DFT results

At the r2SCAN meta-GGA level, the (001) surface of BaCu2As2 (I4/mmm) (ending in half a plane of Ba over As) shows a half the trace of the surface stress tensor (tensile positive) of 0.7 N/m.

According to r2SCAN meta-GGA, the AgZr5Sb3 (10-10) surface (P6_3/mcm, No. 193) (terminated by Sb over Zr) has a half the trace of the surface stress tensor (tensile positive) of 2.2 N/m.

According to r²SCAN+rVV10, a (130)-oriented surface of tin(II) oxide (SnO) (Pmn2_1, No. 31) (terminated by SnO over SnO) has a half the trace of the surface stress tensor (tensile positive) of 0.4 N/m.

According to r²SCAN+U, the WInO4 (11-1) surface (P2_1/c, No. 14) (terminated by O over O and In2W2O4) has a half the trace of the surface stress tensor (tensile positive) of 2.2 N/m.

At the r²SCAN+rVV10 level, the CaBa5Te6 (10-1) surface (C2/m, No. 12) (terminated by Te over Ba5CaTe4) shows a half the trace of the surface stress tensor (tensile positive) of 0.5 N/m.

According to r2SCAN meta-GGA, the AlZr5Sb3 (0001) surface (P6_3/mcm, No. 193) (terminated by a half layer of Zr2Al over Zr3Sb3) has a half the trace of the surface stress tensor (tensile positive) of 2.1 N/m.

According to r²SCAN+rVV10, the AlIn2As3 (100) surface (I-4m2, No. 119) (terminated by AlIn2As3 over AlIn2As3) has a half the trace of the surface stress tensor (tensile positive) of 0.6 N/m.

According to r²SCAN+rVV10, the Nb4PdCo2Se12 (100) surface (C2/m, No. 12) (terminated by Se (out of NbSe) over a half layer of Se, Nb, Co, a half layer of Se, NbSe (out of NbSe2) and Se) has a half the trace of the surface stress tensor (tensile positive) of 0.1 N/m.

According to r2SCAN meta-GGA, the (001) surface of CaRh2Ge2 (I4/mmm) (ending in half a plane of Ca over Ge) has a half the trace of the surface stress tensor (tensile positive) of 0.6 N/m.

According to r2SCAN meta-GGA, the LiEu4C3N6I3 (11-22) surface (P6_3/mmc, No. 194) (terminated by a half layer of Eu over a half layer of I, a half layer of N, a half layer of LiC, a half layer of N, a half layer of I, a half layer of Eu and N) has a half the trace of the surface stress tensor (tensile positive) of -0.1 N/m.

At the r2SCAN meta-GGA level, the (105) surface of Fe5Al4Si (P4/mmm) (ending in Fe5Al4Si over Fe5Al4Si) shows a half the trace of the surface stress tensor (tensile positive) of 0.9 N/m.

At the r2SCAN meta-GGA level, the InSr5Ge2 (001) surface (I4/mcm, No. 140) (terminated by a half layer of In over 2 Sr) shows a half the trace of the surface stress tensor (tensile positive) of -0.2 N/m.

At the r2SCAN meta-GGA level, the MnP-type palladium monogermanide (011) surface (terminated by Ge over Pd) shows a half the trace of the surface stress tensor (tensile positive) of 0.3 N/m.

At the r2SCAN meta-GGA level, the NiYP (10-10) surface (P6_3/mmc, No. 194) (terminated by 0.5 Y (out of 2 Y) over Ni (out of NiP), P (out of NiP), 1.5 Y (out of 2 Y) and NiP) shows a half the trace of the surface stress tensor (tensile positive) of -0.6 N/m.

According to r2SCAN meta-GGA, the (010) surface of PtSnSe (Pca21) (ending in Se over Pt) has a half the trace of the surface stress tensor (tensile positive) of 0.5 N/m.

At the r2SCAN meta-GGA level, the Hg2Sr (001) surface (Imma, No. 74) (terminated by 2 Hg over Sr) shows a half the trace of the surface stress tensor (tensile positive) of 0.2 N/m.

According to r2SCAN meta-GGA, the In6ZrSc5 (001) surface (Immm, No. 71) (terminated by Sc2In2 over ScZrIn2) has a half the trace of the surface stress tensor (tensile positive) of 2.1 N/m.

According to r2SCAN meta-GGA, the InCuPr (10-10) surface (P-62m, No. 189) (terminated by Pr over Cu) has a half the trace of the surface stress tensor (tensile positive) of 0.8 N/m.

At the r2SCAN meta-GGA level, a (20-1)-oriented surface of jeppeite (potassium hexatitanate) (terminated by K (out of KO) over O, O (out of KO) and Ti) shows a half the trace of the surface stress tensor (tensile positive) of 0.5 N/m.

According to r2SCAN meta-GGA, the Cd3Tm (010) surface (Cmcm, No. 63) (terminated by Cd over Tm) has a half the trace of the surface stress tensor (tensile positive) of 0.6 N/m.

At the r2SCAN meta-GGA level, the β-molybdenum monoboride (010) surface (Cmcm, No. 63) (terminated by B over Mo) shows a half the trace of the surface stress tensor (tensile positive) of 3.5 N/m.

At the r2SCAN meta-GGA level, the Ruddlesden–Popper TiPrNaO4 (101) surface (terminated by O over Pr) (remark: 4f levels left out) shows a half the trace of the surface stress tensor (tensile positive) of 1.3 N/m.

At the r2SCAN meta-GGA level, the (10-11) surface of Ca2NiAl3 (P63/mmc) (ending in half a plane of Ni over Al) shows a half the trace of the surface stress tensor (tensile positive) of 1.2 N/m.

At the r²SCAN+rVV10 level, the Ga4Sb3As (001) surface (I-42m, No. 121) (terminated by a half layer of Sb over 2 Ga) shows a half the trace of the surface stress tensor (tensile positive) of 1.3 N/m.

At the r2SCAN meta-GGA level, the SnBa (001) surface (Cmcm, No. 63) (terminated by a half layer of SnBa over SnBa) shows a half the trace of the surface stress tensor (tensile positive) of 0.6 N/m.

According to r2SCAN meta-GGA, a (110)-oriented surface of gadolinium titanate (Gd2Ti2O7) (Cmc2_1, No. 36) (terminated by O over Ti) has a half the trace of the surface stress tensor (tensile positive) of 2.1 N/m.

According to r2SCAN meta-GGA, the Ni2BaP2 (101) surface (I4/mmm, No. 139) (terminated by a half layer of Ba over Ni) has a half the trace of the surface stress tensor (tensile positive) of 0.6 N/m.

At the r2SCAN meta-GGA level, the PtMg3 (10-11) surface (P6_3/mmc, No. 194) (terminated by Mg over 2 Mg) shows a half the trace of the surface stress tensor (tensile positive) of 1.2 N/m.

At the r2SCAN meta-GGA level, the (103) surface of K3Cu2F7 (I4/mmm) (ending in F over half a plane of K and CuF) shows a half the trace of the surface stress tensor (tensile positive) of 0.3 N/m.

According to r²SCAN+rVV10, the beta-tellurium(IV) oxide (106) surface (Pbca, No. 61) (terminated by 0.5 O (out of TeO) over Te0.5O0.5 (out of TeO2), a half layer of O, 0.5 O (out of TeO2), 0.5 Te (out of TeO), a half layer of TeO, a half layer of TeO2, a half layer of O, a half layer of O, a half layer of TeO2, a half layer of TeO, Te0.5O (out of TeO), TeO1.5 (out of TeO2), O, a half layer of O, Te0.5O1.5 (out of TeO2), TeO0.5 (out of TeO) and TeO) has a half the trace of the surface stress tensor (tensile positive) of 0.4 N/m.

At the r²SCAN+rVV10 level, the PdSr2Sb2 (001) surface (C2/m, No. 12) (terminated by Sb over Sr) shows a half the trace of the surface stress tensor (tensile positive) of 1.4 N/m.

According to r²SCAN+rVV10, the (110) surface of CdAs2 (I4122) (ending in half a plane of Cd over 2 As) has a half the trace of the surface stress tensor (tensile positive) of -0.6 N/m.